Compound, Space group, Case, Functional, V/N [Å3/atom]
ordered NaCl0.8Br0.2, R-3m, +2.4% isotropic strain within the (0001) plane, DFT (PBEsol), 23